Simulation summary

In experiments on Mn2CoAl (F-43m), the saturation moment per atom is 0.487 μB (inverse Heusler, arc-melted). Calculations on Mn2CoAl in F-43m, No. 216 with WC yield a net moment of 1.86 μB/atom. With DFT-HSE06, we obtain for FeIr3Rh in Cm, No. 8 (remark: not the ground state) a net moment of 0.82 μB/atom.